First-principles data

Formula & System & Method & S − S(separated reactants) at 298 K and 1 bar [J/(mol K)] & sum of Hirshfeld charges on the atoms of the first reactant [e] \\
\hline
SiHCl(OH)2···H2O precursor complex on the gas-phase protolysis pathway to SiH(OH)3 + HCl & S = 0 & ωB97X-D3(BJ) & -135.2 & -0.05 \\